First-principles data

H* on Si-terminated tetragonal MoSi2(112) with additional Si preadsorbed at a coverage of 12.1 nm⁻², 1.24 nm² surface supercell by RPBE//rev-vdW-DF2 (remark: the same calculation in rev-vdW-DF2 missed its lab check on clean surfaces; the surface itself rearranges; the layer rearranges into a lower form than its reference) => formation energy (against H2(g)) -0.49 eV, change in adsorption energy from the clean surface (positive if weaker) -0.02 eV
4H-SiC(0001) with single-bilayer steps and hydrogen passivation everywhere but the reaction site, reaction SiH3* + H* → SiH2* + H2(g) (elimination from an adsorbed fragment; the group's H leaves with the other site's H, and its Si atom bonds to that site) at two neighbouring atoms of a step's edge (C-SiH3 and C-H), surface cell area 2.62 nm² by transition-state theory on rev-vdW-DF2//r2SCAN+rVV10 (remark: not checked against measurements) => log10 of the rate constant of crossing the barrier in s⁻¹ (from the start of the path, 1100 °C) 2.0, log10 of the rate constant of crossing the barrier in s⁻¹ (from the start of the path, 1350 °C) 3.8, log10 of the rate constant of crossing the barrier in s⁻¹ (from the start of the path, 1600 °C) 5.2
an extra Cl atom in amorphous TaN, in one cell, at the most stable site, with nearby atoms Ta 2.37, Ta 2.46, Ta 2.55, N 2.64, N 2.68 Å away by r2SCAN (remark: a most stable site has a host atom moved to another place, and a lower one may have been missed; a learned potential made the glass) => vibrational frequency of Cl in the fixed host (lowest of three modes) 264 cm⁻¹, vibrational frequency of Cl in the fixed host (middle of three modes) 296 cm⁻¹, vibrational frequency of Cl in the fixed host (highest of three modes) 398 cm⁻¹
clean Cu(111), C atom (bonded to 3 H and C) of intact adsorbed EtOH, areal coverage of 1.14 per square nanometer by r2SCAN on r2SCAN+rVV10 geometries (remark: the hole is probably overscreened in this small cell) => Bader charge of C (with the core hole, counting its charge) -1.11 e, adsorbate's gain of Bader electrons with the core hole (which overstates the charge transfer) 0.33
aqueous cleavage of the Si-Cl bond of Si(OSiH3)(OH)2-Cl (a cluster model of SiO2 with leftover Cl) by HF, 3 added explicit waters, c(etchant) = 1 mol/L, along the associative path by r2SCAN-D4/SMD//B3LYP-D4 (remark: this method missed its lab check; the change with temperature is unreliable) => log10 of the Eyring rate per bond in s⁻¹ (80 °C, 1 mol/L of etchant) 5.6
gaseous SiCl2(NMe2)2 by PBE0-D3(BJ) => Si-Cl distance (centre to ligand) 2.062 Å, Si-N distance (centre to ligand) 1.693 Å, intrinsic atomic orbital charge on the central Si 1.32 e, Bader charge on the central Si 3.06 e
Bi-doped 3C-SiC (F-43m, 7.6×10²⁰ cm⁻³, 1.56% of Si sites substituted), periodic charge-neutral doping, pristine r2SCAN lattice constants, SOC not included by TASK on r2SCAN geometries (remark: the same calculation in HSE06 missed its lab check) => calculated change in the band gap (undoped host with as many electrons in jellium) -0.023 eV, optical effective mass (undoped host with as many electrons in jellium) 0.321 m_e, unscreened plasma energy (undoped host with as many electrons in jellium) 1.80 eV
gas-phase dissociative electron attachment e⁻ + AlMe2(OSiMe3) → AlMe2⁻ + OSiMe3 by ωB97M-V//ωB97X-D3(BJ) (remark: not checked against measurements) => thermochemical threshold energy at 0 K 5.00 eV
non-crystalline In-Ga oxide of metal composition In:Ga = 3:1, H atom (of a hydroxyl; nearest O at 0.979 and 1.91 Å; its O has In at 2.17 Å (which has 6 O), Ga at 2.17 Å (6 O), In at 2.34 Å (5 O)) at an O vacancy holding two H (charge +2; as one H on metal and a hydroxyl; the missing O was bonded to 3 In; nearest metals In at 1.8 Å, In at 2.2 Å, In at 2.3 Å, In at 3.7 Å and In at 3.7 Å) by HSE06 on r2SCAN geometries (remark: such values missed their lab check, which had only other elements; a learned potential made the glass) => quadrupole coupling C_Q of ²H 0.259 MHz, field-gradient asymmetry η 0.03
amorphous mixed oxide of indium, gallium and zinc in the atomic proportions 3:1:2, O atom (bonded to 1 In, 1 Ga and 1 Zn; 3.44 Å from the defect) at an O vacancy holding one H (charge -1; as H on metal; the missing O was bonded to 2 In and 2 Zn; nearest metals In at 1.3 Å, In at 1.7 Å, In at 2.8 Å, Zn at 3.8 Å and Ga at 3.8 Å) by r2SCAN (remark: not checked against measurements; a learned potential made the glass; metals trap two of the electrons, and in HSE06 such forms are almost never as stable as charge +1; without the cell's charged background, about 0.2 eV higher per unit of positive charge; with the core hole its sign may differ) => initial-state O 1s binding-energy shift (relative to its element's mean in the defect-free film) 0.00 eV, initial-state O 1s binding-energy shift (relative to the same atom without the defect) -0.23 eV
reaction Ta(NH3)Cp(CO)* → Ta(NH2)Cp(CO)* + H* on N-terminated ε-TaN(10-11) by rev-vdW-DF2 (remark: the barrier may be far too high, as the path may not begin at the reactant's lowest pose) => N-H distance in the transition state (breaking bond) 1.45 Å, magnitude of the transition state's imaginary frequency (rigid slab) 1264 cm-1, net Bader charge on the adsorbate in the transition state -0.93 e, zero-point correction to the forward barrier -0.17 eV
Si, substitutional Te atom, charge +1, spin 1/2, about Td symmetry, nucleus: Si with 3 Si at 2.34 Å and 1 Te at 2.65 Å, with the most spin, mean of 4 alike by PBEsol on HSE06 geometries (remark: probably depends on the cell's size; sensitive to the k-mesh) => net spin on the atom (in its Voronoi cell) 0.072 electrons
Ru_6 adsorbed on F-covered α-cristobalite SiO2(101) (4.9 F/nm²), most favorable adsorption geometry found, cluster unreacted with the surface by r2SCAN+rVV10 (remark: this method missed its lab check; rests on an intact structure that is metastable against reacting with the surface; the program warned about an electronic state) => energy to detach one atom as an isolated adatom 4.01 eV
[Ce(C2H4NO2)2(H2O)5]+ (solvent: water), tricapped trigonal prismatic, doublet, ligand bound by 2 amine N and 2 carboxyl O; ligand, in any protonation state: glycinate by B3LYP-D4/C-PCM with no outer waters => shortest bond length from Ce to the ligand's carboxyl O 2.471 Å, longest bond length from Ce to the ligand's carboxyl O 2.494 Å, shortest bond length from Ce to the ligand's amine N 2.675 Å, longest bond length from Ce to the ligand's amine N 2.690 Å, shortest bond length from Ce to water 2.623 Å, longest bond length from Ce to water 2.638 Å
MnP-type NiSi (Pnma), Hf on Ni's site by r2SCAN (remark: not checked against measurements) => relaxation volume 15.5 Å³, slope of the formation energy with tensile biaxial strain in the (001) plane -157 meV/%, slope of the formation energy with tensile strain under uniaxial stress along [100] -51 meV/%
the reaction Mo(PF2)2(PF3)2* → Mo(PF2)2(PF3)* + PF3* on Mo(110) by optB88-vdW//rev-vdW-DF2 (remark: this method puts whole depositions too far uphill; a ligand is bound by another atom than usual) => reaction energy (each species adsorbed separately) -0.41 eV
CH3C(CH2)CH3* dissociation to CH3CCH3* + CH2* on Si-terminated WSi2(112) (tetragonal phase) by harmonic transition-state theory on r2SCAN+rVV10//rev-vdW-DF2 (remark: the same calculation in rev-vdW-DF2 missed its lab check on barriers) => log10 of the forward rate constant in s⁻¹ (200 °C) -3.7, log10 of the forward rate constant in s⁻¹ (300 °C) -0.7, log10 of the forward rate constant in s⁻¹ (400 °C) 1.5, log10 of the reaction probability per collision from the gas (300 °C) -6.6
amorphous mixed oxide of indium, gallium and zinc in the atomic proportions 1:3:2, Ga atom (bonded to 4 O and 1 H; to 5 O without the defect; 1.89 Å from the defect) at an O vacancy holding one H (charge -1; as H on metal; the missing O was bonded to 1 In and 2 Ga; nearest metals Ga at 1.8 Å, Ga at 2.0 Å, Ga at 2.8 Å, In at 3.0 Å and Zn at 3.3 Å) by r2SCAN (remark: such values missed their lab check; a learned potential made the glass; metals trap two of the electrons, and in HSE06 such forms are almost never as stable as charge +1; includes a lasting rearrangement of the glass) => quadrupole coupling C_Q of ⁷¹Ga 41.9 MHz, field-gradient asymmetry η 0.39
clean W(110), reaction Mo(cht)(CO)3 → Mo(cht)(CO)2* + CO* (Mo(cht)(CO)3 = tricarbonyl(cycloheptatriene)molybdenum) at a full inhibitor layer of bis(dimethylamino)dimethylsilane (bound by SiMe2(NMe2)2 → SiC4H12N* + C2H6N*; 1.3 per nm²), supercell area 1.48 nm², p_gas = 10 Pa by transition-state theory on r2SCAN+rVV10 (remark: not checked against measurements; from a constrained structure, not a true saddle; the inhibitors move aside, over an unknown barrier; the rate leaves out the wait in a deeper state, so may be far too fast; the top may be a constrained point on the way into the layer; with estimated vibrations) => Arrhenius activation energy of the reaction from the adsorbed state (250 °C) 1.17 eV, log10 of the prefactor of the reaction from the adsorbed state in s⁻¹ (250 °C) 9.3, log10 of the rate constant of the reaction from the adsorbed state in s⁻¹ (250 °C) -2.0, log10 of the reaction probability per collision (250 °C) -15.0
Au adatom on free-standing graphene with a divacancy having 4 edge C atoms substituted by O, as-landed position, N_sheet = 70 with PBC by r2SCAN+rVV10 => work function (on the atom's side) 4.26 eV
monoclinic ZrO2 (P21/c), Ge on Zr's site, net spin 1 μB at charge -1 and 0 μB at charge -2 by HISS (remark: one charge is never the lowest (negative U); this method missed its lab check) => transition level above valence band (-1/-2) 4.17 eV, transition level below conduction band (-1/-2) 1.97 eV
[Zn(H3SiO4)(H2O)5]+ (solvent: water), octahedral, singlet, ligand bound by 1 O, protonated at O ×3; ligand, in any protonation state: silicate by ωB97M-V/SMD//B3LYP-D4 with no outer waters => intrinsic atomic orbital charge on Zn 1.57 e, intrinsic atomic orbital charge on the H3SiO4 ligand -0.78 e, mean intrinsic atomic orbital charge per water ligand 0.04 e, intrinsic atomic orbital charge on the most positive H 0.432 e
bare (-111) surface of monoclinic HfO2, reaction Hf* + 2 GaCl3(g) → [2 Ga in Hf's place, with 2 Cl adsorbed]* + HfCl4(g) at a top Hf atom (originally bonded to 6 O), surface unit cell of 1.31 nm² by HSE06-D3(BJ)//r2SCAN+rVV10 (remark: not checked against measurements) => reaction energy of the conversion -0.90 eV
La-substituted wurtzite GaN (8.33% cation-site substitution), (0001) film, εxx = εyy = 0%, single SQS cell (Ga44La4N48) by r2SCAN (remark: the same calculation in r2SCAN+rVV10 missed its lab check) => optical permittivity perpendicular to c 5.81, optical permittivity along c 5.94